{"compound": "Rb2NaLaF6", "space_group": "I4/m, No. 87", "method": "PBEsol", "electron effective mass [m0]": 0.52}
{"compound": "PbO2", "space_group": "Pnma", "system": "(001) surface, 14.1 Å film", "method": "HSE06", "remark": "doubtful: the cells may differ in a second way, such as a distortion that only some of them made, so their differences needn't come from the stated change", "ionization energy [eV]": 8.90}
{"compound": "VPd3", "space_group": "P63/mmc, No. 194", "system": "Ag-on-Pd substitution, on 1 of 18 sublattice sites", "method": "r²SCAN", "electronic DOS in a window of about ±0.4 eV centered on the Fermi energy [states/eV per atom]": 0.755, "near-E_F spin polarization [%]": 55.46, "net spin magnetic moment per cell [Bohr magnetons]": 8.794, "largest on-site spin moment [Bohr magnetons]": 1.559}
{"compound": "CdO (cadmium(II) oxide)", "space_group": "P63/m, No. 176", "system": "(0001) slab, 7.4 Å thick film", "method": "PBEsol", "surface energy γ [J/m^2]": 0.64, "measured": "CdO (Fm-3m): mean surface energy 0.5 J/m² (rough surface enthalpy from heat of dissolution of powder, heat of solution calorimetry)"}
{"compound": "Pt2AuZn7", "space_group": "P3m1", "system": "(11-20) surface, 6.4 Å film", "method": "vdW-DF3-opt1", "workfunction [eV]": 4.72}
{"compound": "Cd8SeTe7", "space_group": "R3m", "system": "neutral Te vacancy (site 4 of 7), 48-atom cell", "method": "HSE06", "average outward displacement of the defect's nearest neighbors [angstrom]": -0.392, "displacement d_max of the most displaced host atom [angstrom]": 0.806}
{"compound": "MgCd2ZnTe3S", "space_group": "Cm, No. 8", "method": "HSE06", "calculated energy gap [eV]": 1.82}
{"compound": "Sn2SiTeSe2S", "space_group": "Cm, No. 8", "method": "PET-OMat-S (machine-learned potential)", "remark": "doubtful: the cell and its end members may not have kept one structure", "E_mix (ref. Sn2SiSe3S and Sn2SiTe3S, both Cm) [meV per atom]": -9.554}
{"compound": "TaMo3Se6Te2", "space_group": "Cm, No. 8", "system": "neutral Se vacancy defect (site 3 of 6), 24-atom cell, μ_i = μ_i(pure element)", "method": "rVV10", "formation energy E_f [eV]": 2.62}
{"compound": "Fe4PtPd2Ni3", "space_group": "P4mm", "method": "BEEF-vdW", "electronic DOS in a window of about ±0.4 eV centered on the Fermi energy [states/eV per atom]": 0.900, "near-E_F spin polarization [%]": -49.48, "largest on-site spin moment [Bohr magnetons]": 2.803}
{"compound": "W3MoS5Te3", "space_group": "P3m1", "system": "Sb substituting for Te (site 1 of 3), 1 in 9", "method": "vdW-DF3-opt2", "remark": "doubtful: it includes the strain energy of another functional's geometry", "ΔE_sub [eV]": 0.61}
{"compound": "Ti5Si3N", "space_group": "P63/mcm, No. 193", "system": "neutral Ti vacancy defect (17-fold site), calculated in a cell of 36 atoms", "method": "HSE06", "electronic DOS in a window of about ±0.4 eV centered on the Fermi energy [states/eV per atom]": 0.410}
{"compound": "LaNiSb(11-20) surface", "space_group": "P63/mmc, No. 194", "system": "6.5 Å thick film", "method": "r²SCAN", "ionization energy [eV]": 3.64}
{"compound": "SnGe2Si4", "space_group": "Imm2, No. 44", "system": "neutral Si antisite on the Ge site (next to 2 Ge and 2 Sn), 28-atom cell, μ_i = μ_i(pure element)", "method": "HSE06", "remark": "doubtful: it includes the strain energy of another functional's geometry", "formation energy E_f [eV]": 0.08}
{"compound": "V4InC2Sb", "space_group": "P-6m2, No. 187", "method": "HISS", "electronic DOS in a window of about ±0.4 eV centered on the Fermi energy [states/eV per atom]": 0.411}
{"compound": "CaMg2Ir", "space_group": "Cmcm", "system": "(100) surface, 10.6 Å film", "method": "r²SCAN", "remark": "doubtful", "electronic DOS in a window of about ±0.2 eV centered on the Fermi energy [states/eV per atom]": 0.480}